| Compound | Space group | Case | Theory | Result |
|---|---|---|---|---|
| W3PtS6Se2 | C2/m, No. 12 | - | LDA | density of states within about 0.4 eV of the Fermi level 0.402 states/eV per atom |
| Mn4Bi3 | C2/m | - | HSE06 | density of states within about 0.4 eV of the Fermi level 0.324 states/eV per atom; spin polarisation near the Fermi level -1.50 %; largest spin moment on one atom 4.259 μB |
| Zr3Ni4Si3Ge | Imm2, No. 44 | biaxially strained by -3% in the (001) plane, cell otherwise fixed | v2-sregTM | density of states within about 0.4 eV of the Fermi level 0.381 states/eV per atom |
| BaTa4C6 | P4/mmm, No. 123 | using the BaTa4O6 cell parameters | PBEsol | density of states within about 0.4 eV of the Fermi level 0.541 states/eV per atom |